DFT results

When a dilute Li impurity in Ti3N [R-3c] is calculated with r2SCAN, the solution energy of Li relative to its pure element is 1.73 eV, the ΔH_sol(Li) at saturation is 1.73 eV and the change in crystal volume on incorporating a single lithium impurity is -1.7 Å3.
When a dilute Li solute in YZr2N3 [I4/mmm] is calculated with r2SCAN, the solution energy of Li relative to its pure element is -1.11 eV, the ΔH_sol(Li) at saturation is -0.01 eV and the change in crystal volume on incorporating a single lithium impurity is -0.9 Å3.